Calculations on O₆SnSr₂Ti (P4/mmm, tetragonal) with DFT (PBE) yield a theoretical density of 5.572 g cm⁻³, an average nearest-neighbour interatomic distance of 2.143 Å, a length of lattice vector a of 4.033 Å, a lattice constant c of 8.022 Å and a mean distance between the tin site and the 6 closest atoms of 2.039 Å.

Calculations on Sn2Ge5Si (Pm) with PBE+D3(BJ) yield a theoretical energy gap of 0.00 eV.

With DFT-LDA, we obtain for N₃PPt (Amm2, orthorhombic) (remark: doubtful: it relaxed to a cell whose proportions differ from the given one's by over 8%) a V/N of 14.1 A^3/atom.

Calculations on GeInNaS₄ (P6₃, hexagonal) (under 8 GPa) with DFT (PBE) yield a relative volume variation of -21.40 %.

Calculations on alpha-stannous sulfide (Pnma, orthorhombic) (biaxial ε∥ = +3%, (100) plane) with HSE06@PBE (remark: doubtful) yield a theoretical energy gap of 1.50 eV. As measured, unstrained SnS (herzenbergite, Pnma) has a band gap of 1.1 eV (indirect).

With DFT-LDA, we obtain for HfNbO4 (R-3m) a theoretical energy gap of 0.00 eV.

Calculations on AuPb₄Pd (I422, tetragonal) (biaxially strained by +2.4% in the (001) plane, cell otherwise fixed) with PET-MAD-S 1.6 (machine-learned potential) yield an elastic strain energy of 9.645 meV per atom and a mean in-plane normal stress in the tension-positive convention of 2.517 GPa.

Calculations on HfN₄Nb₃ (Pm3̄m, cubic) with DFT (r2SCAN) yield an electronic DOS in a window of about ±0.2 eV centered on the Fermi energy of 0.416 states/eV per atom.